First-principles data

Si-transfer step from adsorbed SiOH to the Mo(321) surface, SiOH* → OH* + Si* | r2SCAN+rVV10//rev-vdW-DF2 (remark: the same calculation in rev-vdW-DF2 missed its lab check) | energy barrier for the surface reaction from the adsorbed initial state: 0.17 eV
CH$_{3}$N(CH)CH$_{2}$ on Ni(111) | rev-vdW-DF2 (remark: this method missed its lab check) | E$_{f}$ [CH$_{4}$(g)/NH$_{3}$(g)/H$_{2}$(g) reference]: 2.95 eV
4H-SiC, $\mathrm{P_{Si}}$-$\mathrm{V_{Si}}$ complex, 4H polytype, charge -2, spin 1/2, on the hexagonal site of Si and the quasi-cubic site of Si, about C1 symmetry, nucleus: Si with 4 C at 1.83 to 1.91 Å, 1.83 Å from the atom with the most spin, the lower in isotropic coupling's size of 2 such | PBEsol on HSE06 geometries | Voronoi atomic spin population ρ: 0.008 electrons
the gas-phase dissociative electron attachment e⁻ + FeOBr → FeBr + O⁻ | PBE0-D3(BJ)//ωB97X-D3(BJ) (remark: not checked against measurements; a ground state's spin is unsure) | E$_{th}$ (thermochemical, 0 K): 3.10 eV
amorphous InGaZnO4, O vacancy (charge +1; the missing O was bonded to 1 In, 1 Ga and 2 Zn; nearest metals Ga at 1.9 Å, Zn at 2.2 Å, Zn at 2.3 Å, In at 2.5 Å and Zn at 3.3 Å) | HSE06 (remark: not checked against measurements; a learned potential made the glass; it may ionize in a larger cell) | energy relative to the average of the states with one more and one fewer electron (positive means this form is never stable): 0.83 eV
β-Ga$_{2}$O$_{3}$(010), hydroxylated, terminal OH 5.8 nm⁻², bridging OH 5.8 nm⁻², reaction O-GaMe2* + N2O → O-GaMe(OMe)* + N2 (oxidant's insertion; following O-H* + GaMe3 → O-GaMe2* + CH4; the grafted Ga is bonded to one O and one OH of the surface), slab model with a 1.37 nm² lateral cell | r2SCAN+rVV10 (remark: not checked against measurements) | adsorption energy prior to reaction, negative for binding: -0.42 eV | reaction energy with both reactants and products at infinite separation: -2.83 eV | reaction energy ΔE, separated reactants → separated products, at the most favorable site found: -3.38 eV | ΔE$_{rxn}$ from the separated reactants to the adsorbed products, prior to desorption: -3.04 eV | energy needed to release the adsorbed product into the gas phase: 0.21 eV
the reaction Ru(cyclo[CCHCHCHCHCH])(chd)* → Ru(chd)* + cyclo[CCHCHCHCHCH]* on Ru(10-11), chd: 1,3-cyclohexadiene | r2SCAN+rVV10//rev-vdW-DF2 (remark: the same calculation in rev-vdW-DF2 missed its lab check) | energy barrier for the surface reaction from the adsorbed initial state: 0.72 eV
fcc Cu(111) / Ti-terminated C49 TiSi2(010) junction, listed bottom to top, 16:7 surface-cell match, strain ≤ 0.5%, close-packed rows parallel | RPBE (remark: the same calculation in r2SCAN missed its lab check; an idealized interface) | work of adhesion between lower Cu and upper TiSi$_{2}$: 1.97 J/m^2
Cu(111) (clean surface), reaction MoO2Cl2 → MoO2Cl* + Cl*, 0.88 nm² of surface per supercell | r2SCAN+rVV10 | d$_{TS}$(Mo–Cl) of the bond cleaved in the reaction: 3.19 Å | lower bound on the imaginary frequency of the transition state: 89 cm⁻¹ | ΔZPE‡ relative to the separated reactants: -0.01 eV
Ruddlesden-Popper Sr3Ti2O7, stress-free, space group I4/mmm, the ideal Ruddlesden-Popper cell's axes a ≤ b | PBEsol on r2SCAN+rVV10 geometries (remark: not checked against measurements) | ⟨Z*$_{aa}$⟩ of O: -3.07 e | average Born dynamical charge of O along b: -3.07 e | mean cc component of the Born effective charge tensor of O: -2.82 e
(0001) LaF$_{3}$, top La atom (originally bonded to 9 F) carrying 1 SCH3 (the surface has 1 F fewer), periodic surface cell, 1.33 nm² in area | r2SCAN+rVV10 | atoms-in-molecules (AIM) Bader charge of La: 2.34 e | Σq_Bader over the ligands: -0.64 e | La atom outward displacement: -0.01 Å | shortest surface bond of the La atom: 2.43 Å | remaining surface coordination of the La atom, ligands excluded: 8
Si-terminated C54 TiSi2(010) with one adsorbed C atom per cell, cut with its top layer 0.72 Å above the next (Ti) layer, 163 Å² surface cell, with a the shortest axis and c the longest | r2SCAN + Boltzmann transport (remark: this method missed its lab check on pure metals; the bare face reconstructs in this cell) | diffuse scattering fraction 1 - p (0 for specular scattering): 0.718 | (ρ$_{film}$ − ρ$_{0}$)·t/2 for a thick film with two identical surfaces, averaged over current directions: 13.90 μΩ cm nm | (ρ$_{film}$ − ρ$_{0}$)·t/2 for a thick film with two identical surfaces, j ∥ [100]: 13.33 μΩ cm nm | (ρ$_{film}$ − ρ$_{0}$)·t/2 for a thick film with two identical surfaces, j ∥ [001]: 14.48 μΩ cm nm | σ$_{d}$ (diffuse scattering, per defect): 46.7 Å² | ρt (defective) − ρt (clean), scaled to an areal defect density of 1 nm⁻²: 9.03 μΩ cm nm
In$_{2}$O$_{3}$ with an amorphous structure, In atom (bonded to 6 O at 2.16 to 2.30 Å), non-defective cell, melt-quench realization 1 | HSE06 on r2SCAN geometries (remark: such values missed their lab check, which had only other elements; a learned potential made the glass) | ¹¹⁵In C_Q: -133 MHz
wurtzite ZnO (space group P63mc), Bi on Zn's site, charge +1, no free-carrier scattering, averaged over directions | r2SCAN + T-matrix and Boltzmann transport (remark: this method missed its lab check on dopants that give free carriers; the defect's scattering is probably a little low) | lattice thermal conductivity at 300 K for a defect concentration of 1 × 10¹⁷ cm⁻³: 47.9 W/(m K) | κ$_{L}$ at 300 K with 1 × 10¹⁸ defects/cm³: 46.5 W/(m K) | κ$_{L}$ at 300 K with 1 × 10¹⁹ defects/cm³: 39.7 W/(m K) | phonon thermal conductivity at 300 K and a defect density of 1 × 10²⁰ cm⁻³: 23.5 W/(m K) | lattice part of the thermal conductivity at 300 K with 1 × 10²¹ defects per cm³: 7.58 W/(m K)
amorphous HfO$_{2}$ surface with an OH density of 6.7 nm⁻², tetrakis(ethylmethylamido)hafnium adsorbed on a full inhibitor layer of trimethoxy(propyl)silane (bound by Si(nPr)(OMe)3 + H* → SiC5H13O2* + CH4O; 2.5 per nm²), 1.19 nm² of surface per supercell | r2SCAN+rVV10 (remark: not checked against measurements; one patch of a glass that a learned potential made) | molecular adsorption energy, E(surface + molecule) − E(surface) − E(molecule): -0.75 eV
amorphous-phase ZrO$_{2}$, reaction Zr-O + H2 → Zr-H + H-O of one molecule with one Zr-O bond, for the bond with the lowest-energy transition state found | r2SCAN on r2SCAN+rVV10 geometries (remark: barely checked against measurements; a learned potential made the glass; probably about 0.2 eV too low, to judge by coupled cluster on molecules; the search is unsure in glasses with a metal; the attacked bond doesn't fully break; a higher saddle may lie on the way) | reaction barrier measured from the molecule's most stable state beside the bond: 0.38 eV
AlN, $\mathrm{Cr_{Al}}$ | HSE06 (remark: this method missed its lab check on levels) | E$_{ZPL}$ (electron capture, initial charge +1): 3.11 eV | reorganisation energy λ for electron capture by a centre of charge +1: 0.92 eV | mean phonon energy ħω for electron capture at q = +1: 94 meV | lower limit of the Huang-Rhys parameter for electron capture at q = +1: 9.7 | classical barrier for electron capture by multiphonon emission at a center of charge +1: 1.31 eV | PL peak position for radiative electron capture by the +1 charge state: 2.19 eV
N-for-O substitution in amorphous Ga-Zn oxide with 2 Ga to every 1 Zn, O site, d(O–Ga) = 1.84, 1.88 Å and d(O–Zn) = 1.96 Å in the pristine structure, E$_{F}$ = E$_{CBM}$, chemical potentials from ½N$_{2}$ and ½O$_{2}$ | r2SCAN (remark: a learned potential made the glass; not checked against measurements, and a related check on crystals missed; one site in one model) | ΔE$_{f}$ (charge +1): 6.17 eV | ΔE$_{f}$ (charge -1): 3.36 eV
wurtzite GaN with Lu on 16.7% of the cation sites, (0001) film at -1% biaxial strain, one quasi-random Ga40Lu8N48 cell | LDA (remark: not checked against measurements) | a-axis lattice constant: 3.205 Å | c-axis lattice parameter: 5.231 Å
amorphous SiO$_{2}$ surface with an OH density of 4.1 nm⁻², inhibitor layer of pivalic acid (bound by tBuCOOH + OH* → C5H9O2* + H2O), 1.45 nm² of surface per supercell | rev-vdW-DF2//r2SCAN+rVV10 (remark: r2SCAN+rVV10 missed its lab check on layers' densities and losses; one patch of a glass that a learned potential made; the slab has a lower form) | reaction energy per additional molecule on increasing the coverage from 0 to 0.7 nm⁻²: -0.27 eV | reaction energy per additional molecule on increasing the coverage from 0.7 to 1.4 nm⁻²: -0.06 eV | reaction energy per additional molecule on increasing the coverage from 1.4 to 2.1 nm⁻²: 0.13 eV | reaction energy per additional molecule on increasing the coverage from 2.1 to 2.8 nm⁻²: 0.20 eV | reaction energy per additional molecule on increasing the coverage from 2.8 to 3.4 nm⁻²: 1.39 eV
amorphous In-Zn oxide (In:Zn = 1:1), O atom (bonded to 3 In and 1 Zn; 2.95 Å from the defect) at interstitial H (charge -1; as H on metal; nearest metals In at 1.8 Å, Zn at 2.3 Å, Zn at 2.7 Å, Zn at 2.9 Å and Zn at 3.0 Å) | LAK on r2SCAN geometries (remark: such values missed their lab check; a learned potential made the glass; usually not the lowest form at this charge; includes a lasting rearrangement of the glass) | ¹⁷O C_Q: 3.14 MHz
Ti(N(CH3)2)2Cp adsorbed on N/Ti-terminated TiN(100) | rev-vdW-DF2 | max. C-C bond length (adsorbate): 1.44 Å
gas-phase dissociation Ga(tBu)3 → Ga(tBu)2 + tBu | PBE0-D3(BJ)//ωB97X-D3(BJ) (remark: not checked against measurements) | BDE(0 K): 2.35 eV
In-Ga-Zn oxide (amorphous, 2:2:1 metal atomic ratio), Ga atom (bonded to 4 O; 2.39 Å from the defect) at interstitial H (charge -1; as H on metal; nearest metals Ga at 1.6 Å, Ga at 2.4 Å, Zn at 2.5 Å, Zn at 3.0 Å and In at 3.5 Å) | HSE06 on r2SCAN geometries (remark: such values missed their lab check; a learned potential made the glass; usually not the lowest form at this charge; includes a lasting rearrangement of the glass) | ⁷¹Ga quadrupolar coupling constant C_Q: 27.9 MHz